DFT results

* Ba2Sr3Ca [C2/c]: r2SCAN meta-GGA shortest Sr–Ca bond length 3.92 Å, Ba–Ba nearest-neighbor distance 4.19 Å